Calculated properties

crystal & space group & system & theory & remark & result \\
\hline
OH-terminated Si(111) (one OH per surface Si atom) & - & Zr atom (in Cl3Zr; bonded to 3 Cl, and to 3 O of the surface) of reacted ZrCl4 (split into Cl3Zr (on O) and Cl (with no bond to the surface)), coverage 0.87 per nm² & r2SCAN ΔSCF on r2SCAN+rVV10 geometries & not checked against measurements; an idealized termination; other products may be lower; less sure for a transition metal in a compound & initial-state part of the Zr 3d5/2 shift (relative to Zr bonded to 4 Cl in gaseous ZrCl4) -0.81 eV \\
Be diffusion along the Σ11 (113)[1-10] symmetric tilt grain boundary in fcc Rh & - & - & PBEsol & the same calculation in r2SCAN missed its lab check & segregation energy from its most stable site in bulk Rh (negative if bound) -0.19 eV \\
pre-abstraction complex for Al(CH₃)₃ + O → Al(CH₂)(CH₃)₂ + OH (gas phase) & - & triplet & ωB97X-D3(BJ) & - & C-H distance (bond that the reaction breaks) 1.09 Å; C-H Mayer bond order (bond that the reaction breaks) 0.95; O-H distance (bond that the reaction forms) 3.10 Å; O-H Mayer bond order (bond that the reaction forms) 0.00 \\
cubic scandium trialuminide & Pm-3m & Cu replacing Sc at the coherent twin interface with (111) twin plane, a mirror twin, relative to its site in the bulk & PBEsol on rescaled r2SCAN geometries (VASP) & not checked against measurements; the reference site may not be converged & site energy (0.0 Å from the fault's middle, beside 12 Al) -0.135 eV; site energy (2.3 Å from the fault's middle, beside 12 Al) -0.213 eV \\
a-GaZnO (Ga:Zn = 1:2) & - & Zn atom (bonded to 4 O; to 5 O without the defect; 2.21 Å from the defect) at an O vacancy (charge 0; the missing O was bonded to 1 Ga and 3 Zn; nearest metals Ga at 1.4 Å, Zn at 1.6 Å, Zn at 2.2 Å, Zn at 2.3 Å and Zn at 3.2 Å) & LAK on r2SCAN geometries & such values missed their lab check; a learned potential made the glass & quadrupole coupling C_Q of ⁶⁷Zn -29.0 MHz \\
aqueous-phase reaction of OH⁻ with SiH₂(SiH₃)-SiH₃ (Si cluster model) that breaks the Si-Si bond & - & no further explicit waters, etchant at 1 mol/L, associative path & ωB97M-V/SMD//B3LYP-D4 & this method missed its lab check; no saddle was found, so a constrained structure stands in for it; with so few waters the separated reactants lie too high, so the etchant seems too reactive & electronic energy of the second transition state relative to the separated reactants (Si-Si breaks) -33.2 kJ/mol \\
α-cristobalite SiO2(101) with 4.9 single silanols per nm² & - & band of the Si-O stretch of OH bonded to Si (mixed with the motion of the slab's own bonds; bend of OH bonded to Si; the higher in wavenumber of 2 such; 6 modes per cell) at the reacting site before the step O-MoOCl3* + H2O → O-MoOCl2(OH)* + HCl (earlier: MoOCl4 binds at O-H and loses Cl as HCl), 1.6 nm² cell & rev-vdW-DF2 & not checked against measurements & infrared intensity (per cell, field normal to the surface) 590 km/mol \\
loss of one H atom from adsorbed CH₃C to the Al/Ru-terminated RuAl(110) surface, leaving CH₂C* and H* & - & - & RPBE//rev-vdW-DF2 & - & activation barrier from the adsorbed reactant 0.75 eV \\
thermal ALD of Mo on Mo(110) from MoCp2Cl2, then CH3CH2I, then H2 & - & doses: 10 Pa for 2 s then 100 Pa for 10 s then 100 Pa for 10 s, with 5 s purges & a mean-field microkinetic model on RPBE//rev-vdW-DF2 (worse than guessing on published processes) & this model missed its lab check; the precursor already loosens a ligand as it lands; the model has no sink for the precursor's carbon, so any that stays limits growth; no growth of Mo, with solid C favoured; that may be false, as this functional puts deposition too far uphill & net Mo growth per cycle (100 °C) 0.00 atoms/nm²; net Mo growth per cycle (200 °C) 0.00 atoms/nm²; net Mo growth per cycle (300 °C) 0.00 atoms/nm²; net Mo growth per cycle (400 °C) 0.038 atoms/nm² \\
non-crystalline In–Ga–Zn oxide with [In]:[Ga]:[Zn] = 1:2:1 & - & O atom (neighbours Ga at 1.91 Å (which has 3 O), In at 2.09 Å (6 O), In at 2.10 Å (6 O); 3.18 Å from the defect) at an O vacancy (charge 0; the missing O was bonded to 1 In and 2 Ga; nearest metals Ga at 1.5 Å, Ga at 1.8 Å, In at 2.9 Å, In at 2.9 Å and Zn at 3.2 Å), 1 eV broadening, energy scale calibrated to ZnO's measured peak & r2SCAN with a full core hole & such values missed their lab check; a learned potential made the glass & onset of the O K-edge absorption (where the cross-section reaches 0.25 Mb) 531.45 eV; centroid of the O K-edge absorption (over 528 to 548 eV) 538.55 eV; peak energy of the O K-edge absorption (1st of 2 peaks) 533.3 eV; peak energy of the O K-edge absorption (2nd of 2 peaks) 539.2 eV \\
α-aluminum(III) oxide & - & hafnium–hafnium complex (Hf_Al–Hf_Al), charge 0, spin 1, about Ci symmetry, nucleus: Al with 6 O at 1.83 to 1.99 Å, 2.9 Å from the atom with the most spin, mean of 2 alike & DD-PBE0 on HSE06 geometries & the ground state is unsure & quadrupole coupling eQVzz/h of ²⁷Al 2.31 MHz; net spin on the atom (in its Voronoi cell) 0.003 electrons \\
V_O defect in the interface region of a-La₂O₃ on a-SiO₂ & - & 5.8 Å into the amorphous SiO2 from interface 2, at a site bonded to 2 Si & HSE06 & one site in one model; a metastable level; includes a wider rearrangement of the stack; not converged with the cell's size; an unsure charge correction; this method missed its lab check & transition level above valence band of amorphous La2O3 (+2/+1) 4.54 eV; transition level below conduction band of amorphous La2O3 (+2/+1) 0.18 eV; transition level above valence band of amorphous SiO2 (+2/+1) 6.76 eV; transition level below conduction band of amorphous SiO2 (+2/+1) 0.71 eV \\
beta-Ga2O3 & C2/m & vacancy of Ga next to interstitial H, on the Ga site with 4 O neighbours at a mean 1.84 Å, net spin 2 μB at charge 0 and 1 μB at charge -1, in a metastable form at charge 0 & HISS & one charge is never the lowest (negative U); the spin is unsure; the host also self-traps holes; from an extrapolated curve; such barriers missed their lab check, and real ones can be far lower & classical capture barrier from the configuration-coordinate curves (hole capture at charge -1) 0.02 eV \\
4H-SiC & P63mc & Be on Si's site next to Sc on Si's site, 4H polytype, charge -2, spin 1/2, on the hexagonal site of Si and the quasi-cubic site of Si, about Cs symmetry, nucleus: C with 2 Si at 1.83 Å, 1 Be at 1.88 Å and 1 Sc at 2.11 Å, with the most spin & PBEsol on HSE06 geometries & - & isotropic ¹³C hyperfine coupling a 53.0 MHz; axial ¹³C hyperfine coupling b (A∥ = a + 2b) 44.0 MHz; net spin on the atom (in its Voronoi cell) 0.472 electrons \\
ScAl & Pm-3m & Cu migration by the vacancy mechanism, on Sc's site, paired with a vacancy of Sc & PBEsol on r2SCAN geometries & the same calculation in r2SCAN missed its lab check; the whole cell distorts, so it may depend on the cell's size; may not be converged with the cell's size; an upper bound & activation energy of diffusion at a fixed vacancy concentration 1.60 eV \\
a-InZnO (In:Zn = 2:1) & - & O atom (bonded to 1 In and 3 Zn; to 2 In and 3 Zn without the defect; 3.33 Å from the defect) at an O vacancy holding two H (charge 0; as two H on metals; the missing O was bonded to 2 In and 2 Zn; nearest metals Zn at 2.1 Å, In at 2.3 Å, In at 2.5 Å, In at 3.0 Å and Zn at 3.3 Å) & r2SCAN & such values missed their lab check; a learned potential made the glass; includes a lasting rearrangement of the glass & quadrupole coupling C_Q of ¹⁷O 2.08 MHz; field-gradient asymmetry η 0.48 \\
intermediate in the aqueous oxidation of the Si-Ge bond of Si(OH)₂F-GeH₃ (a cluster model of SiGe) by H₂O₂ & - & 3 further explicit waters, etchant at 1 mol/L, multistep oxidation; at this point: adduct & B3LYP-D4/C-PCM & - & Si-Ge distance (bond to the leaving group) 2.406 Å \\
the reaction SiHCl3* → SiCl3* + H* on Si-terminated CoSi2(111) precovered with 6.3 CH2CHCH2 per nm² & - & 1.12 nm² cell & RPBE//rev-vdW-DF2 & the barrier may be too high, as the path starts above the reactants' lowest state; the surface itself rearranges; the layer rearranges into a higher form than its reference, and a lower one may exist; the search may have missed a lower arrangement of the layer; the barrier may be too low, as DFT didn't follow the whole path & energy of the transition state relative to the gas-phase reactant 3.09 eV \\
amorphous form of InGaZnO₄ & - & O atom (neighbours Ga at 1.87 Å (which has 4 O), Zn at 1.95 Å (4 O), Zn at 2.24 Å (5 O), In at 2.26 Å (6 O); 2.58 Å from the defect) at an O vacancy (charge +2; the missing O was bonded to 1 In, 1 Ga and 2 Zn; nearest metals Zn at 2.2 Å, Zn at 2.4 Å, Ga at 2.5 Å, In at 2.6 Å and Ga at 3.5 Å) & r2SCAN with a full core hole & such values missed their lab check; a learned potential made the glass & shift of the onset of the O K-edge absorption (relative to the same atom without the defect) -0.28 eV; shift of the centroid of the O K-edge absorption (relative to the same atom without the defect) -0.08 eV \\
amorphous In-Zn oxide (In:Zn = 5:1) & - & In atom (bonded to 6 O at 2.11 to 2.38 Å), defect-free, quenched sample 7 & HSE06 on r2SCAN geometries & such values missed their lab check, which had only other elements; a learned potential made the glass & quadrupole coupling C_Q of ¹¹⁵In -231 MHz \\
the reaction CH3CH(CH2)OH* → CH3C(CH2)OH* + H* on Pt(111) & - & - & harmonic transition-state theory on r2SCAN+rVV10//rev-vdW-DF2 & the same calculation in rev-vdW-DF2 missed its lab check on barriers & log10 of the forward rate constant in s⁻¹ (200 °C) 11.1; log10 of the forward rate constant in s⁻¹ (300 °C) 11.5; log10 of the forward rate constant in s⁻¹ (400 °C) 11.8; log10 of the backward rate constant in s⁻¹ (300 °C, per site at unit coverages) 6.0 \\
aqueous equilibrium [Ge(OH)₅]⁻ + C₃H₆O₃ ⇌ [Ge(C₃H₄O₃)(OH)₃]⁻ + 2 H₂O & - & ligand, in any protonation state: L-lactate & ωB97M-V/SMD//B3LYP-D4 with no outer waters & not checked against measurements, and ωB97M-V/SMD's mean absolute error on binding constants is 9.3 log units & log10 of the equilibrium constant at 25 °C 11.6; standard Gibbs energy of reaction at 25 °C -66.0 kJ/mol \\
SH/H-terminated Ge(100)-(2×1) (one of each per dimer, all SH on the same side of the dimer row) & - & band of the S-H stretch of weakly hydrogen-bonded SH bonded to Ge (the lower in wavenumber of 2 such; one mode per cell) at the reacting site after the step S-H* + Hf(NMe2)4 → S-Hf(NMe2)3* + HNMe2, 1.3 nm² cell & r2SCAN+rVV10 & the product may have lower forms; rough for a hydrogen-bonded group & anharmonic wavenumber (Morse estimate) 2358 cm-1 \\
Nb in place of one W atom 4.6 Å below the W(100) surface & - & - & BEEF-vdW on rescaled rev-vdW-DF2 geometries & the same calculation in rev-vdW-DF2 missed its lab check on pure metals & substitution energy (Nb taken from solid Nb, W returned to solid W) -0.17 eV \\
amorphous HfO2 with 6.7 OH per nm² & - & etch step *Hf + *OH + HF(g) + HF(g) → *Hf-F + HF(g) + H2O(g) (HF turning OH into H2O, with a second HF as the proton's relay), 1.19 nm² cell & rev-vdW-DF2//r2SCAN+rVV10 & not checked against measurements; a better way to the gas may need less; no saddle was found; one patch of a glass that a learned potential made; the barrier from the intact adsorbed state is unknown & overall barrier (largest rise from any state to a later one, desorption included) 1.80 eV \\
clean InN(0001) with a 2×2 In-adatom reconstruction & - & reaction Zn(C2H5)2(g) → ZnC2H5* + C2H5* (dissociative adsorption; ZnC2H5 goes to the In rest atom and C2H5 to the In adatom) at an adatom and the nearest rest atom (bare In and bare In), 1.30 nm² cell & r2SCAN+rVV10 & - & zero-point correction to the reaction energy (from the separated reactants to the product) 0.00 eV \\
aqueous complexation reaction [Co(H₂O)₆]³⁺ + C₆H₄N₃⁻ = [Co(C₆H₅N₃)(OH)(H₂O)₄]²⁺ + H₂O & - & ligand, in any protonation state: benzotriazole & LC-ωPBE-D3(BJ)/SMD//B3LYP-D4 with no outer waters & the same calculation in ωB97M-V/SMD missed its lab check; the method's mean absolute error on like measurements is 10.4 log units & log10 of the binding constant at 25 °C 24.4 \\
cubic rhodium aluminide & Pm-3m & neutral aluminum vacancy (V_Al), rich limits set by the pure elements or spontaneous vacancies, ignoring other compounds & RPBE on r2SCAN geometries & not checked against measurements & formation energy (Rh-rich) 0.00 eV; formation energy (Al-rich) 1.59 eV \\
isolated Al adatom on Ag(111) under 3% biaxial tensile strain & - & - & r2SCAN+rVV10 & not checked against measurements & hopping diffusion barrier in the easiest direction 0.035 eV; barrier for exchange with a surface atom 0.493 eV \\
bare (0001) surface of hexagonal La₂O₃ & - & etch step CH3F(g) → CH3 (on 1 O) + F (on 3 La), with the surface's La-O formed (CH3F breaking its C-F bond), 1.20 nm² cell & r2SCAN+rVV10 & not checked against measurements & adsorption energy before reaction (negative if bound) -0.43 eV; reaction energy (from the separated reactants to the product) -1.61 eV \\
wurtzite AlN & P63mc & C on N's site next to Zr on Al's site, charge +1, spin 1/2, about C3v symmetry, nucleus: N with 4 Al at 1.89 to 1.90 Å, 2.94 Å from the atom with the most spin, mean of 3 alike & r2SCAN on HSE06 geometries & - & net spin on the atom (in its Voronoi cell) 0.055 electrons \\
Si on C's site near the interface of SiO2 on 4H-SiC(1-100) & - & 0.2 Å into the amorphous SiO2 from interface 2, at a site bonded to 1 O + 3 Si & TASK & one site in one model; its depth differs with its charge; the same calculation in HSE06 missed its lab check & effective correlation energy U (charge +1) 0.80 eV; effective correlation energy U (charge 0) 2.95 eV \\